DFT (r2SCAN) gives orthorhombic Al4Sc3Y in Pmma a Sc–Al nearest-neighbor distance of 2.94 Å and an Y–Al nearest-neighbor distance of 3.08 Å.
hybrid DFT (HSE06) predicts that Rb2MgBrCl3 in Immm has a theoretical Eg^dir of 6.13 eV and a theoretical band gap with SOC of 5.74 eV.